Computed values

amorphous InGaZnO4 of low density (4.75 g/cm³), O atom (neighbours Ga at 1.82 Å (which has 4 O), In at 2.10 Å (4 O), In at 2.23 Å (5 O); 3.16 Å from the defect) at an O vacancy (charge +2; the missing O was bonded to 1 In and 2 Zn; nearest metals In at 2.3 Å, Zn at 2.5 Å, Zn at 2.8 Å, Ga at 3.2 Å and Ga at 3.4 Å), 1 eV broadening, energy scale calibrated to ZnO's measured peak by r2SCAN with half a core hole (remark: not checked against measurements; a learned potential made the glass) -> O K-edge absorption cross section at the 1st of 3 peaks 0.91 Mb, O K-edge XAS intensity at the top of peak 2 of 3 (as a cross section) 1.07 Mb, O K-edge absorption cross section at the 3rd of 3 peaks 0.50 Mb